First-principles data

At the PBEsol level, the (11-20) surface of SiGe in R-3m (7.9 Å film, hydrogen-capped) shows a distance between the film's outermost nuclei other than H of 5.953 Å and a shortest distance between two atoms other than H of 2.352 Å.

According to SevenNet-l3i5 (machine-learned potential), Zr2CO in #123 has a volume of 12.5 Å³ per atom.

According to PBE, a neutral Cs vacancy defect in vacancy-ordered double perovskite caesium hafnium iodide (36-atom cell, from the pure elements) has a formation energy of 4.01 eV.

According to PBEsol, a neutral Ta vacancy defect (next to 3 Ge and 7 Si) in Ta2W2Ge3Si5 in #6 (24-atom cell) has a density of states within about 0.4 eV of the Fermi level of 0.315 states/eV per atom.

At the LDA level, a neutral Mg vacancy defect (site 2 of 4) in CdMg4S5 in #8 (30-atom cell) shows a calculated widest gap near the Fermi level of 2.114 eV and a calculated gap between filled and empty levels of 0.000 eV.

According to LDA, Ga5P2Sb3 in #44 has a volume of 24.5 Å³ per atom.

According to revTPSS, a substitutional Bi impurity at the Se site in Re2S3Se in #6 (1 in 4) (remark: doubtful: it includes the strain energy of another functional's geometry) has a substitution energy of 0.61 eV.

According to r2SCAN+D3(BJ), a substitutional Sb impurity at the S site (site 3 of 7) in W3MoS7Se in #156 (4.76% Sb) has a calculated widest gap near the Fermi level of 0.566 eV and a calculated gap between filled and empty levels of 0.000 eV.